DFT results

With DFT (r2SCAN), we obtain for AlCuSeS (Cc) a formation energy of -0.9 eV/atom.
With r²SCAN+rVV10, we obtain for GaLa$_{3}$O (Pm-3m) a formation energy of -1.6 eV/atom.
Calculations on CsInI2 (P2_1/c, No. 14) with r²SCAN+rVV10 yield a formation energy of -1.1 eV/atom.
Calculations on La$_{3}$N$_{2}$Se (P-3m1) with DFT (r2SCAN) yield a formation energy of -1.8 eV/atom.